PBE0-D3(BJ) gives the gas-phase reaction SiF3(NHMe) → SiF3 + NHMe a Si-N bond length to the leaving ligand in the reactant of 1.669 Å, an overall Wiberg-Mayer bond order between the leaving ligand and the rest of the complex of 0.91, a k<sub>rel</sub> (relaxed force constant) of the bond undergoing dissociation of 525 N/m, a q<sub>Bader</sub>(LG), reactant (LG = leaving group) of -0.75 e and a vertical electronic dissociation energy (unrelaxed fragments) of 470 kJ/mol.

PBE0-D3(BJ) predicts that the gas-phase reaction SiMe(NH2)3 → SiMe(NH2)2 + NH2 has a Si-N bond length to the leaving ligand in the reactant of 1.723 Å, an overall Wiberg-Mayer bond order between the leaving ligand and the rest of the complex of 0.85, a k<sub>rel</sub> (relaxed force constant) of the bond undergoing dissociation of 382 N/m, a q<sub>Bader</sub>(LG), reactant (LG = leaving group) of -0.80 e and a vertical electronic dissociation energy (unrelaxed fragments) of 469 kJ/mol.

PBE0-D3(BJ) gives the gas-phase reaction Si(NMe2)3(NEt2) → Si(NMe2)3 + NEt2 a Si-N bond length to the leaving ligand in the reactant of 1.725 Å, an overall Wiberg-Mayer bond order between the leaving ligand and the rest of the complex of 0.82, a k<sub>rel</sub> (relaxed force constant) of the bond undergoing dissociation of 406 N/m, a q<sub>Bader</sub>(LG), reactant (LG = leaving group) of -0.78 e and a vertical electronic dissociation energy (unrelaxed fragments) of 426 kJ/mol.

PBE0-D3(BJ) predicts that the gas-phase reaction Si(NMe2)3(NSi2H6) → Si(NMe2)3 + NSi2H6 (NSi2H6: disilylamido) has a Si-N bond length to the leaving ligand in the reactant of 1.737 Å, an overall Wiberg-Mayer bond order between the leaving ligand and the rest of the complex of 0.77, a k<sub>rel</sub> (relaxed force constant) of the bond undergoing dissociation of 356 N/m, a q<sub>Bader</sub>(LG), reactant (LG = leaving group) of -0.81 e and a vertical electronic dissociation energy (unrelaxed fragments) of 516 kJ/mol.

PBE0-D3(BJ) gives the gas-phase reaction SiH3(NHiPr) → SiH3 + NHiPr a Si-N bond length to the leaving ligand in the reactant of 1.714 Å, an overall Wiberg-Mayer bond order between the leaving ligand and the rest of the complex of 0.91, a k<sub>rel</sub> (relaxed force constant) of the bond undergoing dissociation of 410 N/m, a q<sub>Bader</sub>(LG), reactant (LG = leaving group) of -0.77 e and a vertical electronic dissociation energy (unrelaxed fragments) of 409 kJ/mol.

PBE0-D3(BJ) predicts that the gas-phase reaction Si(NMe2)3(OiPr) → Si(NMe2)2(OiPr) + NMe2 has a Si-N bond length to the leaving ligand in the reactant of 1.718 Å, an overall Wiberg-Mayer bond order between the leaving ligand and the rest of the complex of 0.81, a k<sub>rel</sub> (relaxed force constant) of the bond undergoing dissociation of 419 N/m, a q<sub>Bader</sub>(LG), reactant (LG = leaving group) of -0.79 e and a vertical electronic dissociation energy (unrelaxed fragments) of 419 kJ/mol.

PBE0-D3(BJ) predicts that the gas-phase reaction SiCl3(NMe2) → SiCl3 + NMe2 has a Si-N bond length to the leaving ligand in the reactant of 1.685 Å, an overall Wiberg-Mayer bond order between the leaving ligand and the rest of the complex of 0.88, a k<sub>rel</sub> (relaxed force constant) of the bond undergoing dissociation of 467 N/m, a q<sub>Bader</sub>(LG), reactant (LG = leaving group) of -0.73 e and a vertical electronic dissociation energy (unrelaxed fragments) of 402 kJ/mol.

PBE0-D3(BJ) gives the gas-phase reaction SiF3(NHiPr) → SiF3 + NHiPr a Si-N bond length to the leaving ligand in the reactant of 1.667 Å, an overall Wiberg-Mayer bond order between the leaving ligand and the rest of the complex of 0.92, a k<sub>rel</sub> (relaxed force constant) of the bond undergoing dissociation of 530 N/m, a q<sub>Bader</sub>(LG), reactant (LG = leaving group) of -0.74 e and a vertical electronic dissociation energy (unrelaxed fragments) of 476 kJ/mol.

PBE0-D3(BJ) predicts that the gas-phase reaction Si(NSi2H6)(OMe)3 → Si(OMe)3 + NSi2H6 (NSi2H6: disilylamido) has a Si-N bond length to the leaving ligand in the reactant of 1.712 Å, an overall Wiberg-Mayer bond order between the leaving ligand and the rest of the complex of 0.80, a k<sub>rel</sub> (relaxed force constant) of the bond undergoing dissociation of 412 N/m, a q<sub>Bader</sub>(LG), reactant (LG = leaving group) of -0.78 e and a vertical electronic dissociation energy (unrelaxed fragments) of 524 kJ/mol.

PBE0-D3(BJ) gives the gas-phase reaction SiMe3(NHSiMe3) → SiMe3 + NHSiMe3 a Si-N bond length to the leaving ligand in the reactant of 1.733 Å, an overall Wiberg-Mayer bond order between the leaving ligand and the rest of the complex of 0.86, a k<sub>rel</sub> (relaxed force constant) of the bond undergoing dissociation of 394 N/m, a q<sub>Bader</sub>(LG), reactant (LG = leaving group) of -0.79 e and a vertical electronic dissociation energy (unrelaxed fragments) of 482 kJ/mol.

PBE0-D3(BJ) gives the gas-phase reaction SiCl2(NH2Me) → SiCl2 + MeNH2 a Si-N bond length to the leaving ligand in the reactant of 2.017 Å, an overall Wiberg-Mayer bond order between the leaving ligand and the rest of the complex of 0.54, a k<sub>rel</sub> (relaxed force constant) of the bond undergoing dissociation of 110 N/m, a q<sub>Bader</sub>(LG), reactant (LG = leaving group) of 0.04 e and a vertical electronic dissociation energy (unrelaxed fragments) of 134 kJ/mol.

PBE0-D3(BJ) predicts that the gas-phase reaction SiH3(NHMe) → SiH3 + NHMe has a Si-N bond length to the leaving ligand in the reactant of 1.716 Å, an overall Wiberg-Mayer bond order between the leaving ligand and the rest of the complex of 0.91, a k<sub>rel</sub> (relaxed force constant) of the bond undergoing dissociation of 408 N/m, a q<sub>Bader</sub>(LG), reactant (LG = leaving group) of -0.78 e and a vertical electronic dissociation energy (unrelaxed fragments) of 404 kJ/mol.

PBE0-D3(BJ) predicts that the gas-phase reaction SiF3(NCO) → SiF3 + NCO has a Si-N bond length to the leaving ligand in the reactant of 1.665 Å, an overall Wiberg-Mayer bond order between the leaving ligand and the rest of the complex of 0.79, a k<sub>rel</sub> (relaxed force constant) of the bond undergoing dissociation of 457 N/m, a q<sub>Bader</sub>(LG), reactant (LG = leaving group) of -0.80 e and a vertical electronic dissociation energy (unrelaxed fragments) of 536 kJ/mol.

PBE0-D3(BJ) gives the gas-phase reaction SiF4(NH3) → SiF4 + NH3 a Si-N bond length to the leaving ligand in the reactant of 2.069 Å, an overall Wiberg-Mayer bond order between the leaving ligand and the rest of the complex of 0.38, a k<sub>rel</sub> (relaxed force constant) of the bond undergoing dissociation of 66 N/m, a q<sub>Bader</sub>(LG), reactant (LG = leaving group) of 0.08 e and a vertical electronic dissociation energy (unrelaxed fragments) of 136 kJ/mol.

PBE0-D3(BJ) gives the gas-phase reaction SiF3(NEtMe) → SiF3 + NEtMe a Si-N bond length to the leaving ligand in the reactant of 1.672 Å, an overall Wiberg-Mayer bond order between the leaving ligand and the rest of the complex of 0.89, a k<sub>rel</sub> (relaxed force constant) of the bond undergoing dissociation of 524 N/m, a q<sub>Bader</sub>(LG), reactant (LG = leaving group) of -0.73 e and a vertical electronic dissociation energy (unrelaxed fragments) of 446 kJ/mol.

PBE0-D3(BJ) predicts that the gas-phase reaction SiCl2(NMe3) → SiCl2 + NMe3 has a Si-N bond length to the leaving ligand in the reactant of 2.070 Å, an overall Wiberg-Mayer bond order between the leaving ligand and the rest of the complex of 0.51, a k<sub>rel</sub> (relaxed force constant) of the bond undergoing dissociation of 92 N/m, a q<sub>Bader</sub>(LG), reactant (LG = leaving group) of 0.05 e and a vertical electronic dissociation energy (unrelaxed fragments) of 141 kJ/mol.

PBE0-D3(BJ) predicts that the gas-phase reaction SiMe3(NHiPr) → SiMe3 + NHiPr has a Si-N bond length to the leaving ligand in the reactant of 1.724 Å, an overall Wiberg-Mayer bond order between the leaving ligand and the rest of the complex of 0.87, a k<sub>rel</sub> (relaxed force constant) of the bond undergoing dissociation of 396 N/m, a q<sub>Bader</sub>(LG), reactant (LG = leaving group) of -0.79 e and a vertical electronic dissociation energy (unrelaxed fragments) of 427 kJ/mol.